| compound | space group | theory | remark | energy of mixing ΔE_mix (reference states: MoTe2 and WTe2, both in space group P21/m) [meV/atom] |
|---|---|---|---|---|
| MoW3Te8 | #6 | r²SCAN+SOC | doubtful: it includes the strain energy of another functional's geometry | -0.193 |